Simulation summary

RPBE predicts that interstitial B at the metastable form of the coincidence interface of Al-terminated θ-CuAl2(001) with Ta-terminated WC-type TaN(0001) (one solute atom per 1.08 nm², matched at 3:15 surface cells, rotated by 15°, TaN strained by 0.1% and -3.7%) (remark: not checked against measurements; an idealized interface, with no sites tried inside the TaN; the clean interface may be only metastable) has a segregation energy from an interstitial site in bulk CuAl2 (negative if bound) (most stable site) of -1.10 eV.
r2SCAN gives interstitial B at the coincidence interface of Al-terminated θ-CuAl2(001) with O-terminated α-quartz SiO2(0001) (one solute atom per 1.08 nm², matched at 3:5 surface cells, rotated by 15°, SiO2 strained by 3.5% and -0.4%) (remark: not checked against measurements; an idealized interface, with no sites tried inside the SiO2; the partner has distorted) a segregation energy from an interstitial site in bulk CuAl2 (negative if bound) (most stable site) of -0.84 eV.
PBEsol predicts that F in an interstitial site of the (112) symmetric tilt grain boundary about [1$\bar{1}$0] in θ-CuAl$_2$ (one solute atom per 0.83 nm²) (remark: not checked against measurements) has a segregation energy from an interstitial site in bulk CuAl2 (negative if bound) (most stable site) of -0.27 eV.
r2SCAN+rVV10 predicts that interstitial B at the coincidence interface of Al-terminated θ-CuAl2(001) with two sheets of graphene (one solute atom per 1.08 nm², matched at 3:20 surface cells, rotated by 15°, graphene strained by 3.5% and -0.4%) (remark: not checked against measurements; an idealized interface, with no sites tried inside the graphene) has a segregation energy from an interstitial site in bulk CuAl2 (negative if bound) (most stable site) of -0.05 eV.
PBEsol predicts that interstitial O at the coincidence interface of Al-terminated θ-CuAl2(001) with Ti(0001) (one solute atom per 1.08 nm², matched at 3:15 surface cells, rotated by 15°, Ti strained by 0.1% and -3.6%) (remark: not checked against measurements; an idealized interface, with no sites tried inside the Ti; the partner has distorted; the interface was relaxed in a higher electronic state) has a segregation energy from an interstitial site in bulk CuAl2 (negative if bound) (most stable site) of -1.37 eV.
PBEsol predicts that interstitial H at the coincidence interface of Al-terminated θ-CuAl2(001) with TiN(001) (one solute atom per 0.72 nm², matched at 1:4 surface cells, rotated by 0°, TiN strained by 0.3% and 0.3%) (remark: not checked against measurements; an idealized interface, with no sites tried inside the TiN) has a segregation energy from an interstitial site in bulk CuAl2 (negative if bound) (most stable site) of -0.51 eV.